r2SCAN meta-GGA run on GdNbO4 (space group P2/c) finished: largest spin moment on one atom = 6.932 μB
GGA-PBEsol run on Hf2ZrVN4 (space group P4mm) (remark: not the ground state; doubtful) finished: largest spin moment on one atom = 0.915 μB
r2SCAN+SOC run on MnTiF6 (manganese hexafluorotitanate) (space group Fm-3m, cubic) finished: largest spin moment on one atom = 4.616 μB, largest orbital moment on one atom, in size = 0.000 μB
GGA-PBEsol run on HfVSi2O7 (space group C2), at 3 GPa finished: largest spin moment on one atom = 2.264 μB
DD-r2SCANH run on MgNi2O3 (space group C2/m, monoclinic) finished: largest spin moment on one atom = 1.667 μB
HSE06 hybrid DFT run on BaIrSiO6 (space group P312, trigonal) finished: largest spin moment on one atom = 1.360 μB
mBEEF run on K2MoOBr5 (space group I4mm, tetragonal) finished: largest spin moment on one atom = 0.930 μB
r2SCAN meta-GGA run on SrVZnF6 (space group P312, trigonal) finished: largest spin moment on one atom = 2.430 μB
OFR2 run on CdMn2SnO6 (space group R3, rhombohedral) finished: largest spin moment on one atom = 4.378 μB
MS1 run on CoPt3O6 (space group Cmmm, orthorhombic), pressure: 4 GPa (remark: not the ground state) finished: largest spin moment on one atom = 2.706 μB
r2SCAN meta-GGA run on La2MnFeO6 (space group R-3, rhombohedral) finished: largest spin moment on one atom = 3.440 μB
GGA-PBEsol run on Ca2MnTeO6 (space group Fm-3m, cubic) (remark: not the ground state) finished: largest spin moment on one atom = 3.912 μB
HSE06 hybrid DFT run on VGaF6 (space group R-3, rhombohedral), +2.25% equibiaxial strain in (0001), other strain components zero finished: largest spin moment on one atom = 1.669 μB
PBEsol+SOC run on MnCr2Se4 (space group P-1), -3% biaxial strain in the (001) plane finished: largest spin moment on one atom = 3.788 μB, largest orbital moment on one atom, in size = 0.021 μB
HSE06 hybrid DFT run on PrGaSe2 (space group Pm) finished: largest spin moment on one atom = 1.915 μB
AM05+U+SOC run on Rb2MnCl4Br2 (space group I4/mmm, tetragonal) finished: largest spin moment on one atom = 3.513 μB, largest orbital moment on one atom, in size = 0.003 μB